Calculated properties

Formula & Symmetry & System & Method & Remark & Result \\
\hline
wurtzite AlN & P63mc & Ga on Al's site next to a vacancy of N, net spin 0 μB at charge +1 and 1 μB at charge 0 & DD-r2SCAN & such values missed their lab check & ΔE_rel at q = +1, initial geometry q = 0 0.90 eV; mean number of phonons emitted (Huang–Rhys factor) on relaxing in charge state +1 from the charge 0 geometry 20; ħΩ (charge +1, +1/0 configuration coordinate) 39 meV; ΔE_rel at q = 0, initial geometry q = +1 0.90 eV; mean number of phonons emitted (Huang–Rhys factor) on relaxing in charge state 0 from the charge +1 geometry 19; ħΩ (charge 0, +1/0 configuration coordinate) 41 meV \\
cleavage of SiH3N(CH3)2* into SiH2N(CH3)2* + H* on a NbSi2(10-12) slab terminated by Si and pre-covered by 3.9 N(CH3)2 per nm² & - & in-plane cell area 1.53 nm² & harmonic transition-state theory on optB88-vdW//rev-vdW-DF2 & the same calculation in rev-vdW-DF2 missed its lab check on clean surfaces' barriers; the layer rearranges into a higher form than its reference, and a lower one may exist; getting through the layer probably has a higher barrier; no saddle, as the path falls straight to the products; may be too fast, as any rise to the separated fragments isn't counted & base-10 logarithm of the reaction probability per incident gas molecule at 300 °C, if not blocked by the layer -3.3 \\
hafnon (HfSiO4) & - & Bi replacing Si, each chemical potential set to the energy per atom of the pure element & hybrid DFT (HSE06) & not checked against measurements & energy of defect formation with the Fermi level at the gap centre 9.65 eV; most stable charge state with the Fermi level at midgap -1 e; charge-state +1 formation energy (EF at the VB maximum) 7.55 eV; charge-state 0 formation energy (EF at the VB maximum) 10.20 eV; charge-state -1 formation energy (EF at the VB maximum) 13.27 eV; charge-state -3 formation energy (EF at the VB maximum) 26.08 eV \\
bare GaN(10-10) & - & C atom (bonded to 2 O, and to N of the surface) of intact adsorbed CO2, coverage 1.01 per nm² & r2SCAN on r2SCAN+rVV10 geometries & less sure, as electrons probably drifted into a level that the hole pulls down & final-state Bader charge of C, including the core-hole charge 0.69 e; ΔN_Bader of the adsorbate (core-hole state minus ground state, overestimates charge transfer) 0.98 \\
α-Al2O3 & R-3c & Mg on Al's site next to Y on Al's site, charge +2, spin 3/2, about C1 symmetry, nucleus: Al with 6 O at 1.83 to 2.00 Å, 1.89 Å from the atom with the most spin & r2SCAN on HSE06 geometries & the isotropic part lacks core polarization & ²⁷Al isotropic hyperfine coupling constant -7.43 MHz; ²⁷Al anisotropic hyperfine constant b (A∥ = a + 2b) 0.27 MHz \\
(101) surface of α-cristobalite SiO2 with 4.9 Q³ silanols/nm² & - & band of the antisymmetric C-H stretch of CH3 bonded to N (the lower in wavenumber of 2 such; 5 modes per cell) at the reacting site after the step Hf-O-H* + Zr(NMe2)4 → Hf-O-Zr(NMe2)3* + HNMe2 (earlier: HfCl4 binds at O-H and loses Cl as HCl, then H2O replaces the grafted group's Cl with OH, releasing HCl (three times)), in-plane cell area of 1.6 nm² & r2SCAN+rVV10 & the product may have lower forms & bond length averaged over the stretching bonds 1.102 Å; longitudinal Cartesian force constant between the bonded atoms 27.3 eV/Å² \\
bare Cu(111) & - & band of the bend of CH bonded to two C (the 3rd highest in wavenumber of 8 such; 2 modes per cell) at the reacting site after the step aniline → NHPh* + H* (aniline dissociates at a bond to H), 0.9 nm² cell & rev-vdW-DF2 & not checked against measurements; the product may have lower forms & integrated IR absorption intensity per cell, polarised along the surface normal 0.8 km/mol \\
amorphous 4:1:1 indium-gallium-zinc oxide & - & O atom (bonded to 3 In and 1 Zn; to 3 In without the defect; 2.82 Å from the defect) at interstitial H (charge -1; as H on metal; nearest metals Zn at 1.7 Å, In at 1.8 Å, Ga at 2.8 Å, In at 3.3 Å and In at 3.4 Å) & LAK on r2SCAN geometries & such values missed their lab check; a learned potential made the glass; usually not the lowest form at this charge & ¹⁷O QCC (C_Q) 2.74 MHz \\
β-Ga2O3 & - & N replacing O adjacent to Zn replacing Ga, charge +2, spin 1, on the Ga site with 4 O at a mean 1.84 Å and the O site with 3 Ga at a mean 1.91 Å, about C1 symmetry & DD-PBE0 on HSE06 geometries & such values missed their lab check; the ground state is unsure; not corrected for spin contamination & electron spin dipole-dipole part of the fine-structure parameter D 37673 MHz; magnitude of the transverse zero-field splitting from dipolar spin-spin coupling alone 227 MHz \\
perovskite (BaTiO3)_8 containing 4 Ba-site Bi and 4 Ti-site Sc & - & Cc (No. 9), one stress-free SQS cell, pseudocubic setting with a ≤ b ≤ c & DFT-PBEsol & not checked against measurements; the cell is polar, so this may be a frozen ferroelectric's response; includes local shifts around the defects & P_ion (formal charges) 53.0 μC cm⁻² \\
cubic Sc2O3 & Ia-3 & F on O's site next to F on O's site, in its lowest form at each charge & DD-r2SCAN & not checked against measurements & charge-state -1 relaxation volume, Fermi level pinned to the valence band edge 7.3 Å^3; relaxation volume in charge state -1 with the Fermi level at the conduction band minimum 6.0 Å^3 \\
amorphous In-Zn oxide (In:Zn = 1:2) & - & O atom (neighbours In at 2.04 Å (which has 5 O), Zn at 2.07 Å (5 O), In at 2.09 Å (6 O)), defect-free, quenched sample 1, 1 eV broadening, energy scale calibrated to ZnO's measured peak & r2SCAN with a full core hole & such values missed their lab check; a learned potential made the glass & leading-edge position of the O K-edge XAS at σ_abs = 0.25 Mb 531.03 eV; centroid energy of the O K-edge absorption spectrum between 528 and 548 eV 538.27 eV; O K-edge NEXAFS peak position (1st of 3) 532.9 eV; E_peak (O K-edge XAS, 2nd of 3 peaks) 535.0 eV; photon energy at the 3rd of 3 O K-edge absorption maxima 540.5 eV \\